Compound  System  Method  Remark  Valence band maximum below the vacuum level [eV]
ScSbTe3  sheet, two layers, parallel, Te over Sb  DFT-LDA  doubtful  3.6
WTe2  sheet, two monolayers stacked with a 180° twist, tellurium above tungsten  rev-vdW-DF2  -  4.9
InS  sheet, two layers, turned 180°, S over a hollow  BLYP  -  5.9
ZrS2  sheet, two layers, parallel, S over a deeper S  optB88-vdW  -  6.8
InGaTe2  sheet  PBEsol+D3(BJ)  doubtful  5.2
GeC  sheet, two monolayers in the same orientation, carbon above germanium  GGA-PBEsol  doubtful  4.1
PtSSe  sheet, two monolayers stacked with a 180° twist, selenium above sulfur  PBE+D3(BJ)  doubtful  6.3
SnS2  sheet, bilayer, one layer rotated by 180°, S directly above S  optB88-vdW  -  6.9